DFT results

methylated amorphous SiO2 (a model of SiOCH), with 2.8 Si-CH3 and 1.4 OH per nm², (1,3-cyclohexadiene)(p-cymene)ruthenium adsorbed on a full inhibitor layer of acetic acid (bound by AcOH + OH* → C2H3O2* + H2O; 0.7 per nm²), 1.45 nm² cell by transition-state theory on HSE06-D3(BJ)//r2SCAN+rVV10 (remark: not checked against measurements; one patch of a glass that a learned potential made; the slab may have a lower form; with estimated vibrations) → molecular desorption activation energy from the local Arrhenius slope at 250 °C 0.77 eV, base-10 logarithm of the rate constant for desorption of the intact molecule in s⁻¹ at 150 °C 9.7, base-10 logarithm of the rate constant for desorption of the intact molecule in s⁻¹ at 250 °C 11.5, base-10 logarithm of the rate constant for desorption of the intact molecule in s⁻¹ at 350 °C 12.7